DFT results

Compound & Space group & Theory & Average Bader volume of Ir [Å^3] & Average Bader volume of Ga [Å^3] & Average Bader volume of Al [Å^3] \\
\hline
ordered IrGa0.5Al0.5 & P4/mmm & DFT-r2SCAN & 20.3 & 9.7 & 4.2 \\